Calculated properties

| Crystal | Space group | Case | Functional | Cell volume per atom [A^3/atom] |
|---|---|---|---|---|
| ordered W0.75Mo0.25O3 | I4mm | uniaxial strain ε = +1% along [110] | PET-OMat-S (machine-learned potential) | 14.4 |
| ordered Mg0.5Zn0.5O | P-4m2 | - | SCAN | 11.7 |
| CdSe4Y2 | Fd-3m | - | LDA | 27.0 |
| NbO6Sr2Ti | P4/mmm | P = 6 GPa | PBEsol | 12.1 |
| CoNi3Si8 | P4/mmm | - | PBE | 13.2 |
| InZn | P-6m2 | - | PBE | 22.3 |
| ordered Si0.5Ge0.5O2 | P-421m | - | r2SCAN | 8.5 |
| Al2As2GaP | I-4m2 | ε_biax = +3% in the (001) plane | PET-OMAD-S (machine-learned potential) | 22.6 |